First-principles data

crystal, system, method, remark, result
amorphous In-Ga oxide (In:Ga = 2:1), "13 non-hydroxyl O atoms (those within 4 Å of the defect) at interstitial H (charge +1; as a hydroxyl; nearest metals In at 2.4 Å, In at 2.4 Å, In at 3.0 Å, Ga at 3.1 Å and Ga at 3.1 Å)", r²SCAN, "not checked against measurements; a learned potential made the glass; without the cell's charged background, about 0.2 eV higher per unit of positive charge", average defect-induced change in the initial-state O 1s binding energy of the same atoms -0.01 eV
amorphous In-Ga-Zn oxide (In:Ga:Zn = 3:2:1), "102 O atoms, defect-free, quenched sample 8", r²SCAN, not checked against measurements; a learned potential made the glass, "initial-state ΔBE(O 1s), avg. of the 5 atoms bonded to 2 Ga + 1 Zn vs. avg. of all O 0.05 eV; initial-state ΔBE(O 1s), avg. of the 13 atoms bonded to 2 In + 1 Ga vs. avg. of all O -0.23 eV; initial-state ΔBE(O 1s), avg. of the 6 atoms bonded to 2 In + 2 Ga vs. avg. of all O 0.42 eV; average initial-state O 1s binding energy shift of the 10 atoms coordinated by 2 In, 1 Ga and 1 Zn relative to the overall O average 0.10 eV; O 1s XPS binding energy shift from the all-O average (initial-state approximation, mean of the 9 sites coordinated to 3 In) -0.32 eV; initial-state ΔBE(O 1s), avg. of the 9 atoms bonded to 3 In + 1 Ga vs. avg. of all O 0.16 eV"